{"formula": "elemental silicon-I", "case": "substitutional Ir, spin state with total moment 1 μB for defect charge 0 and 0 μB for defect charge -1", "xc": "HISS + one-dimensional multiphonon theory with HSE06 coupling", "remark": "from an extrapolated curve; such values missed their lab check badly, and real capture can be far faster", "electron capture cross-section σ_n at 300 K via direct multiphonon emission, defect charge q = 0 before capture [cm²]": 2.6e-15}